crystal & symmetry & system & theory & remark & result \\
\hline
orthorhombic Ta$_7$Mo & Cmmm, No. 65 & -0.8% biaxial strain in the (010) plane & optPBE-vdW & - & average DOS within approximately ±0.2 eV of the Fermi level 1.223 states/eV per atom; elastic strain energy 1.812 meV atom⁻¹; avg. in-plane stress (+ = tension) -2.085 GPa \\
hexagonal Mo$_2$Nb$_3$N$_5$ & P$\bar{6}$m2, No. 187 & - & DFT-HSE06 & - & average DOS within approximately ±0.2 eV of the Fermi level 0.318 states/eV per atom \\
tetragonal NaMgAsO$_4$ & I$\bar{4}$, No. 82 & at 20 GPa & DFT-HSE06 & - & lowest zone-center optical phonon frequency (negative if imaginary) 201.6 cm⁻¹ \\
orthorhombic Y$_2$Ru$_2$Ga & Immm, No. 71 & - & HISS & - & compression modulus 122 GPa \\
defect stannite zinc selenogallate & - & - & r2SCAN+D3(BJ)-ATM & - & static k value 9.9 \\
Al3B2P5 & R3m & - & DFT-r2SCAN & without LO-TO splitting & highest-frequency Γ mode without LO–TO splitting 718 cm⁻¹ \\
BaLaNO & Cm & - & r2SCAN+D3(BJ) & doubtful & static k value 73.7 \\
tetragonal TiRh$_2$Sn & I4/mmm, No. 139 & - & DFT-r2SCAN & - & lowest zone-center optical phonon frequency (negative if imaginary) 119.4 cm⁻¹ \\
rhombohedral RbBiSeTe & R3m, No. 160 & - & MACE-MPA-0 (machine-learned potential) & - & compression modulus 22 GPa \\
cubic HfIrAuIn & F$\bar{4}$3m, No. 216 & - & DFT-PBEsol & - & volume 17.8 A^3/atom \\
orthorhombic La$_3$SbAs$_2$ & Immm, No. 71 & - & DFT (LDA) & - & average DOS within approximately ±0.2 eV of the Fermi level 0.126 states/eV per atom \\
hexagonal RbY$_2$TlS$_4$ & P$\bar{6}$m2, No. 187 & - & HSE06+BSE & - & refractive index at λ = 589 nm from the Bethe–Salpeter equation 2.645 \\